At the OFR2 level, intermetallic SrMg7Al5 (Cm) shows a N(E) within ~0.4 eV of EF of 0.394 states/eV per atom.

According to DFT (r2SCAN), a Ti_Hf center (next to 9 Hf, 1 Pd and 4 Pt) in intermetallic Hf4PtPd (P4/mmm) (x_Ti = 12.5%) has a N(E) within ~0.4 eV of EF of 0.587 states/eV per atom.

According to v2-sregTM, Ag substituting for Al in Ti2AlN (P63/mmc) (12.5% Ag) has a N(E) within ~0.4 eV of EF of 0.459 states/eV per atom.

At the DFT (PBEsol) level, Pb substituting for Mg (site 1 of 5) in Mg15Y (P-6m2) (1 in 45) shows a N(E) within ~0.4 eV of EF of 0.496 states/eV per atom.

According to GFN1-xTB (tight binding), a Ta_Ti center in TiPtS4 (titanium platinum sulfide) (P-3m1) (1 out of 4) (remark: doubtful: it relaxed to a cell whose proportions differ from the given one's by over 8%) has a N(E) within ~0.4 eV of EF of 0.870 states/eV per atom.

According to vdW-DF-cx, a neutral Ir_La center in intermetallic LaIrAl6 (P4/mmm) (periodic cell with 32 atoms) has a N(E) within ~0.4 eV of EF of 0.447 states/eV per atom.

According to DFT (PBEsol), a neutral H interstitial in Co8Pt (I4/mmm) (27-atom cell) has a N(E) within ~0.4 eV of EF of 1.064 states/eV per atom, a DOS spin polarization near EF of -57.19 %, a total spin magnetic moment of the cell of 40.49 μ_B and a maximum atom-resolved spin moment of 1.749 μ_B.

At the AM05 level, Ag substituting for Au (6-fold site) in Au7CuIn2Sb2 (Fmmm) (1 in 14) shows a N(E) within ~0.4 eV of EF of 0.380 states/eV per atom.

According to DFT (PBEsol), a Be_Co center in Heusler MnCo2Si (Fm-3m) (1 out of 16) has a N(E) within ~0.4 eV of EF of 0.376 states/eV per atom, a DOS spin polarization near EF of 57.89 %, a total spin magnetic moment of the cell of 39 μ_B and a maximum atom-resolved spin moment of 2.916 μ_B.

According to DFT (PBEsol), a Ta_Sc center in ScAlGe (scandium aluminum germanide) (P4/nmm) (1 out of 8) has a N(E) within ~0.4 eV of EF of 0.449 states/eV per atom.

At the DFT (PBEsol) level, iridium trioxide (R-3c) shows a N(E) within ~0.4 eV of EF of 0.542 states/eV per atom.

According to r2SCAN+SOC, CaMgZn2Al2 (P-3m1) has a N(E) within ~0.4 eV of EF of 0.348 states/eV per atom.